Calculated properties

Nb2V2O7 [C2/m]; PBEsol+DMFT; largest persistent d-electron local moment in the paramagnet 2.924 μ_B; largest instantaneous d-shell moment m_inst 3.004 μ_B
CrWZrC [P-6m2]; PBEsol+DMFT; largest persistent d-electron local moment in the paramagnet 0.384 μ_B; largest instantaneous d-shell moment m_inst 1.947 μ_B; mass enhancement factor 1.180
Mn6C2O [P42/mnm]; PBEsol+DMFT; largest persistent d-electron local moment in the paramagnet 2.964 μ_B; largest instantaneous d-shell moment m_inst 3.290 μ_B
Ga2PdCo2IrMn2 [P4mm]; PBEsol+DMFT; largest persistent d-electron local moment in the paramagnet 3.765 μ_B; largest instantaneous d-shell moment m_inst 3.889 μ_B
TiNb3W3Al [R3], +1.5% uniaxial strain along [11-20], other dimensions held; PBEsol+DMFT; largest persistent d-electron local moment in the paramagnet 0.058 μ_B; largest instantaneous d-shell moment m_inst 1.730 μ_B; mass enhancement factor 1.063
arsenopyrite-type rhodium diantimonide, -1.2% uniaxial strain along [100]; PBEsol+DMFT; largest persistent d-electron local moment in the paramagnet 0.000 μ_B; largest instantaneous d-shell moment m_inst 1.144 μ_B; mass enhancement factor 1.032
Mg3NiMn2 [P4/mmm], on the lattice of Mn2NiAl3; PBEsol+DMFT; largest persistent d-electron local moment in the paramagnet 2.727 μ_B; largest instantaneous d-shell moment m_inst 3.020 μ_B
VCu7Ge2 [I4/mmm]; PBEsol+DMFT; largest persistent d-electron local moment in the paramagnet 2.869 μ_B; largest instantaneous d-shell moment m_inst 3.180 μ_B
Ni7W [P-6m2], +1.5% uniaxial strain along [1-100]; PBEsol+DMFT; largest persistent d-electron local moment in the paramagnet 0.304 μ_B; largest instantaneous d-shell moment m_inst 1.047 μ_B; mass enhancement factor 1.657
CaRhCl6 [R-3]; PBEsol+DMFT; largest persistent d-electron local moment in the paramagnet 0.525 μ_B; largest instantaneous d-shell moment m_inst 1.369 μ_B; mass enhancement factor 1.544
CrMo2NbN4 [P3m1], P3m1 order with 4% unlike pairs; PBEsol+DMFT; largest persistent d-electron local moment in the paramagnet 1.792 μ_B; largest instantaneous d-shell moment m_inst 2.423 μ_B
ZnPt4Mn [P4/mmm]; PBEsol+DMFT (remark: not the ground state); largest persistent d-electron local moment in the paramagnet 3.666 μ_B; largest instantaneous d-shell moment m_inst 3.807 μ_B
FeY2C2 [C2/m], -1.5% biaxial strain in the (001) plane; PBEsol+DMFT; largest persistent d-electron local moment in the paramagnet 0.571 μ_B; largest instantaneous d-shell moment m_inst 1.808 μ_B; mass enhancement factor 1.644
AlCoBa2 [R3m]; PBEsol+DMFT; largest persistent d-electron local moment in the paramagnet 0.220 μ_B; largest instantaneous d-shell moment m_inst 1.382 μ_B; mass enhancement factor 1.195
RhLi2Rb2O4 [C2/m]; PBEsol+DMFT; largest persistent d-electron local moment in the paramagnet 0.761 μ_B; largest instantaneous d-shell moment m_inst 1.418 μ_B
Tl2Fe5Cr [I4/mmm]; PBEsol+DMFT; largest persistent d-electron local moment in the paramagnet 2.110 μ_B; largest instantaneous d-shell moment m_inst 2.488 μ_B
AlFe2Se2 [I4/mmm]; PBEsol+DMFT; largest persistent d-electron local moment in the paramagnet 2.319 μ_B; largest instantaneous d-shell moment m_inst 2.619 μ_B
In2CoSc3 [P4/mmm], at 10 GPa; PBEsol+DMFT; largest persistent d-electron local moment in the paramagnet 0.316 μ_B; largest instantaneous d-shell moment m_inst 1.445 μ_B; mass enhancement factor 1.203
InAlMn2N [P4/mmm]; PBEsol+DMFT; largest persistent d-electron local moment in the paramagnet 2.749 μ_B; largest instantaneous d-shell moment m_inst 3.107 μ_B
Ni2CoRu [Imm2], -0.75% uniaxial strain along [001]; PBEsol+DMFT; largest persistent d-electron local moment in the paramagnet 0.773 μ_B; largest instantaneous d-shell moment m_inst 1.622 μ_B; mass enhancement factor 1.945
Ga5FeY3 [P-62m]; PBEsol+DMFT; largest persistent d-electron local moment in the paramagnet 1.480 μ_B; largest instantaneous d-shell moment m_inst 2.120 μ_B; mass enhancement factor 2.337
Co7Al [Fm-3m]; PBEsol+DMFT; largest persistent d-electron local moment in the paramagnet 0.576 μ_B; largest instantaneous d-shell moment m_inst 1.597 μ_B; mass enhancement factor 1.866
TaCrSr2O6 [I4/m]; PBEsol+DMFT (remark: not the ground state); largest persistent d-electron local moment in the paramagnet 2.891 μ_B; largest instantaneous d-shell moment m_inst 3.041 μ_B
CuAgNiCo [Pmm2], -0.5% uniaxial strain along [001]; PBEsol+DMFT; largest persistent d-electron local moment in the paramagnet 1.362 μ_B; largest instantaneous d-shell moment m_inst 1.754 μ_B; mass enhancement factor 4.100
MnFe2Co4Pt2 [P3m1]; PBEsol+DMFT; largest persistent d-electron local moment in the paramagnet 2.703 μ_B; largest instantaneous d-shell moment m_inst 3.119 μ_B
chromium titanium aluminum carbide (TiCr2AlC2) [P63/mmc], +2% uniaxial strain along [0001], other dimensions held; PBEsol+DMFT; largest persistent d-electron local moment in the paramagnet 0.602 μ_B; largest instantaneous d-shell moment m_inst 2.002 μ_B; mass enhancement factor 1.581
Sr2La2CoW2O12 [R-3m]; PBEsol+DMFT; largest persistent d-electron local moment in the paramagnet 2.802 μ_B; largest instantaneous d-shell moment m_inst 2.845 μ_B
L12 Pt3Co, +1.5% uniaxial strain along [110], other dimensions held; PBEsol+DMFT; largest persistent d-electron local moment in the paramagnet 1.780 μ_B; largest instantaneous d-shell moment m_inst 1.985 μ_B
Ni4Pd4Fe [C2/m], -1% biaxial strain in the (100) plane; PBEsol+DMFT; largest persistent d-electron local moment in the paramagnet 2.870 μ_B; largest instantaneous d-shell moment m_inst 3.002 μ_B
VTi3O8 [Immm]; PBEsol+DMFT; largest persistent d-electron local moment in the paramagnet 0.969 μ_B; largest instantaneous d-shell moment m_inst 1.539 μ_B
CuAg2SrF8 [I-4]; PBEsol+DMFT; largest persistent d-electron local moment in the paramagnet 0.981 μ_B; largest instantaneous d-shell moment m_inst 0.993 μ_B
MoLi2Se4 [Fd-3m]; PBEsol+DMFT; largest persistent d-electron local moment in the paramagnet 0.066 μ_B; largest instantaneous d-shell moment m_inst 1.758 μ_B